Simulation summary

TeO2 in C2/c, No. 15, tin incorporated on the tellurium sublattice (Sn_Te), under the most favorable growth conditions for the defect
functional: r2SCAN+rVV10 with HSE06 band edges
remark: further charges may be stable
formation energy at the VBM for charge state 0: 2.85 eV
formation energy at the VBM for charge state -1: 4.66 eV
formation energy at the VBM for charge state -2: 7.01 eV